Simulation summary

otherwise H-covered Ge(110), reaction BH3(g) → BH2* + H* (dissociative adsorption) at two bonded surface atoms (bare Ge and bare Ge), 1.36 nm² cell / r²SCAN+rVV10 / zero-point correction to the activation barrier, from the start of the path -0.01 eV / zero-point correction to ETS, with the separated reactants as the zero of energy 0.07 eV / zero-point correction to E_ads before reaction 0.10 eV / ZPE(product) − ZPE(separated reactants) 0.06 eV
polar orthorhombic (Pca21) ZrO2 with Y on 6.25% of the cation sites and Nb on 6.25% of the cation sites, stress-free, one quasi-random Zr28Y2Nb2O64 cell, uniform polarization reversal through the tetragonal structure / r²SCAN+rVV10 (remark: this method missed its lab check; probably an upper bound; real films switch at far lower fields) / intrinsic coercive field from the maximum slope of the switching path, forward 8.6 MV/cm / backward intrinsic coercive field (maximum-slope estimate from the switching path) 8.8 MV/cm
pristine RuAl(110), Ti atom (in Cl3Ti; bonded to 3 Cl, and to Ru and 2 Al of the surface) of reacted TiCl4 (split into Cl3Ti (on Al and Ru) and Cl (on Al and Ru)), coverage 1.00 per nm² / PBEsol ΔSCF on r²SCAN+rVV10 geometries (remark: its lab check passed, but had no case like this; its calibration, in a metal, may not carry over; other products may be lower; less sure for a transition metal in a compound) / Ti 2p3/2 BE (vs. EF, one-point calibration to experiment) 454.60 eV
the gas-phase dissociative ionization e⁻ + WCl5(SMe2) → WCl4(SMe2) + Cl⁺ + 2 e⁻ / r²SCAN-D4//ωB97X-D3(BJ) (remark: not checked against measurements) / Eth (thermochemical, 0 K) 15.86 eV
Ba-substituted polar orthorhombic ZrO2 with Ba on 3.12% of cation sites and 1.56% of the O sites vacant to compensate it, (001) film at -1% biaxial strain, one quasi-random Zr31BaO63 cell, single domain, axis 1 the long one and 3 along the polarization as counted from fluorite / DFT-LDA (remark: not checked against measurements) / e33 -1.59 C m⁻² / e31 -0.85 C m⁻² / e32 -1.95 C m⁻² / e15 -0.08 C m⁻² / e24 0.75 C m⁻²
amorphous In-Ga-O with In:Ga = 3:1, In atom (bonded to 6 O at 2.10 to 2.42 Å), defect-free, quenched sample 3 / r²SCAN with semicore states (remark: such values missed their lab check, which had only other elements; a learned potential made the glass) / C_Q(¹¹⁵In) 211 MHz
monoclinic indium gallium zinc oxide InGaZnO4 (space group P2/m), W_In–V_Ga pair, Ga and Zn ordered in rows, charge +2, spin 1, on the In site with 6 O at a mean 2.19 Å, about C1 symmetry / DD-PBE0 on HSE06 geometries / net unpaired spin on all gallium atoms combined -0.01 electrons / net unpaired spin on all indium atoms combined 0.00 electrons / net unpaired spin on all oxygen atoms combined 1.98 electrons / net unpaired spin on all tungsten atoms combined 0.00 electrons / net unpaired spin on all zinc atoms combined 0.04 electrons
dissociation of adsorbed Ti(NH3)I2 into adsorbed Ti(NH3)I and I on the N/Ti-terminated TiN(100) surface / harmonic transition-state theory on rev-vdW-DF2 (remark: this method missed its lab check on barriers) / decadic logarithm of the forward rate coefficient in s⁻¹ at 200 °C 4.2 / decadic logarithm of the forward rate coefficient in s⁻¹ at 300 °C 5.8 / decadic logarithm of the forward rate coefficient in s⁻¹ at 400 °C 7.0
CNH on Rh(111) / rev-vdW-DF2 / net QTAIM charge on the adsorbate -0.27 e / adsorption-induced work function shift Δφ for a surface area of 1.01 nm² per adsorbate -0.21 eV / harmonic ν_max of the adsorbate 3422 cm^-1
SiF(CH3)3* dissociation into SiF(CH3)2* and CH3* on Ir(111) / RPBE//rev-vdW-DF2 (remark: the reactant is unbound in this method, so this means little) / barrier height from the adsorbed reactant to the transition state 1.45 eV
hydroxylated monoclinic HfO2(-111) surface (2.3 terminal OH/nm², 2.3 bridging OH/nm²), C atom (bonded to 3 H and C; one of 2 alike) of intact adsorbed acetone, coverage 0.76 per nm² / r²SCAN ΔSCF on r²SCAN+rVV10 geometries (remark: not checked against measurements; a bond of the surface opens) / core-level C 1s binding-energy shift (relative to C bonded to 3 H and C in gaseous acetone) -1.17 eV / initial-state part of the C 1s shift (relative to C bonded to 3 H and C in gaseous acetone) 0.08 eV / final-state (screening) part of the C 1s shift (relative to C bonded to 3 H and C in gaseous acetone) -1.25 eV
α-quartz SiO2(0001) with a geminal silanol density of 9.7 nm⁻², C atom (in C12H33N4Zr; bonded to 3 H and C; C-C 1.52 Å; one of 3 alike) of reacted Zr(NEtMe)4 (turned into C12H33N4Zr (with H from the slab, on O)), coverage 0.70 per nm² / r²SCAN ΔSCF on r²SCAN+rVV10 geometries (remark: its lab check passed, but had no case like this; other products may be lower) / C 1s XPS binding energy referred to the vacuum level of the surface before adsorption and calibrated to a single measured peak 290.04 eV
an O vacancy near the interface of amorphous Al2O3 on amorphous SiO2, 4.4 Å into the amorphous Al2O3 from interface 1, at a site bonded to 3 Al / TASK (remark: one site in one model; the same calculation in HSE06 missed its lab check) / Et − Ev (0/-2), a-Al2O3 4.99 eV
β-Si3N4 (space group P63/m), Sb on Si's site, charge -1, Sb relaxed off the site, like an interstitial beside a vacancy, no free-carrier scattering, 1e20 defects/cm³ / HSE06 (partly with r²SCAN force constants) + T-matrix and Boltzmann transport (remark: the same calculation in r2SCAN missed its lab check on dopants that give free carriers; the defect's scattering is probably a little low; this method makes the pure crystal's conductivity far too high) / 300 K lattice thermal conductivity k⊥c 51.2 W/(m·K) / lattice thermal conductivity along the c axis at 300 K 89.6 W/(m·K)
two-atom system of uncharged K and Nb in free space, lowest electronic state found, spin-unrestricted / scalar-relativistic r²SCAN / ⟨S²⟩ value at R = 0.25 Å 6.04 / ⟨S²⟩ value at R = 0.3 Å 12 / ⟨S²⟩ value at R = 0.35 Å 1.50 / ⟨S²⟩ value at R = 0.4 Å 2.08 / ⟨S²⟩ value at R = 0.45 Å 2.09 / ⟨S²⟩ value at R = 0.5 Å 2.05
paired B_Al and O_N substituents at the 180° DW on (11-20) in wz-AlN, the armchair inversion boundary, charge +1, defect at (0.333, 0.667, 0) and (-0.333, 0.333, 0) of the non-polar parent's cell, one defect per 107 Å² of wall, wall moving held flat / HSE06 on r²SCAN+rVV10 geometries (remark: not checked against measurements) / domain-wall motion barrier without the defect, for the same wall area 2.017 eV
a-MoO3 with 4.1 OH/nm² (Mo native oxide model), reaction H2 → H* + H*, 1.46 nm² cell, gas at 10 Pa / transition-state theory on rev-vdW-DF2//r²SCAN+rVV10 (remark: r2SCAN+rVV10 missed its lab check on barriers; one patch of a glass that a learned potential made; with estimated vibrations) / log10 of the forward rate constant from the adsorbed state (s⁻¹) at 250 °C -4.3
amorphous In-Ga-Zn-O (In:Ga:Zn = 3:2:1), H that isn't a hydroxyl's at an O vacancy holding one H (charge 0; with one electron trapped on metals) / DFT (r2SCAN) (remark: not checked against measurements; a learned potential made the glass; such forms are almost never the stable ones; most sites may ionize in a larger cell) / mean ¹H Fermi contact hyperfine coupling across 7 sites 102 MHz / minimum isotropic ¹H hyperfine coupling constant over 7 sites 5 MHz / maximum isotropic ¹H hyperfine coupling constant over 7 sites 302 MHz / variability (1 SD) of the Fermi contact term of the ¹H hyperfine interaction across 7 sites 98 MHz
fcc Ni, V_Ni-mediated Cu_Ni diffusion, path: the lowest for long-range travel / DFT (PBEsol) / migration barrier Em 1.22 eV
orthorhombic nickel silicide NiSi (space group Pnma), jump of one host Si atom into a neighboring Si vacancy, 2.64 Å jump with fractional vector -0.36, -0.5, -0.17 / PBEsol + a wind-force scattering model (remark: the same calculation in r2SCAN missed its lab check; its sign is often wrong in transition metals) / electron-wind coefficient K = Z*_wind ρ for current along the jump (negative for a push along the electron flow) -66 μΩ·cm
amorphous Ga2O3, O atom (bonded to 3 Ga at 1.82 to 1.99 Å), defect-free, quenched sample 2 / DFT (r2SCAN) (remark: such values missed their lab check; a learned potential made the glass) / nuclear quadrupole coupling constant C_Q of ¹⁷O 5.05 MHz / electric-field-gradient (EFG) asymmetry η 0.74
Os (space group P63/mmc) / PBEsol on rescaled r²SCAN geometries (remark: not checked against measurements) / area-normalised bulk conductance in the ballistic limit ([1-210] direction, 300 K) 1.19 ×10¹⁵ S/m²
Re2Al (space group I4/mmm), Re-Al divacancy / DFT (r2SCAN) (remark: not checked against measurements; a lower path may exist; uses lower magnetic states in which it wasn't relaxed) / activation volume of migration in the basal plane 3.9 Å3 / effective attempt frequency from the Vineyard formula, within the basal plane 11 THz / magnitude of the imaginary frequency at the saddle point for basal-plane migration 2.1 THz
cubic intermetallic RhAl (space group Pm-3m), N trapped at a vacancy of Al / PBEsol on rescaled r²SCAN geometries (remark: not checked against measurements) / log₁₀(N_vac/N_host) for a trapped N fraction of 0.5 at T = 100 °C -4.8 / log₁₀(N_vac/N_host) for a trapped N fraction of 0.5 at T = 400 °C -3.1 / log₁₀(N_vac/N_host) for a trapped N fraction of 0.5 at T = 800 °C -2.2
orthorhombic titanium germanide Ti6Ge5 (space group Ibam), r2SCAN structure, axes c < a < b / hybrid DFT (HSE06) / average Fermi velocity 2.30 ×10⁵ m/s
CH2CC on the Si-terminated IrSi(011) surface (axes b < a < c) / optB88-vdW//rev-vdW-DF2 (remark: the same calculation in rev-vdW-DF2 missed its lab check) / reaction energy of formation from gaseous CH4 and gaseous H2 4.52 eV
clean (110) facet of W, reaction [C2H3O2]* + Mo(C6H6)2 → [C2H3O2]Mo(C6H6)* + C6H6 at a full inhibitor layer of acetic acid (bound by AcOH → C2H3O2* + ½ H2; 7.4 per nm²), 1.48 nm² cell / r²SCAN+rVV10 (remark: not checked against measurements; a lower path may exist; from a constrained structure, not a true saddle) / transition-state energy relative to the adsorbed state 2.60 eV
hexagonal tantalum nitride TaN (space group P-6m2), Al_N defect, rich limits set by the pure elements or spontaneous vacancies, ignoring other compounds / PBEsol on r²SCAN geometries (remark: not checked against measurements; may not be converged with the cell's size) / solution energy of Al under Ta-rich conditions, relative to bulk Al 7.04 eV / solution energy of Al under N-rich conditions, relative to bulk Al 9.71 eV
the aqueous reaction H2O2 + Si(OH)3(CH2SiH3) → H2O + Si(OH)3(OCH2SiH3), undissociated molecules at 1 mol/L in pure water, no explicit solvent / LC-ωPBE-D3(BJ)/SMD//B3LYP-D4 (remark: checked against only a few measurements) / Gibbs free energy of reaction at 25 °C -303.7 kJ/mol
gaseous TeOCl⁻, anion of: chlorooxotellurium / ωB97M-V//ωB97X-D3(BJ) (remark: a ground state's spin is unsure) / spin multiplicity of the ground state 1
initially bare Cu(110), after adsorbing 5.6 F per nm², removal of one surface atom as CuF(g), 0.72 nm² cell / rev-vdW-DF2//r²SCAN+rVV10 (remark: not checked against measurements; an upper bound) / energy required for removal at the least strongly held site found, any ligands being taken from the surface 3.61 eV
gaseous SiH3(OPh), name: (phenoxy)silane / CCSD(T)//ωB97X-D3(BJ) (remark: not checked against measurements) / vertical IE 8.73 eV / adiabatic ionization energy 8.36 eV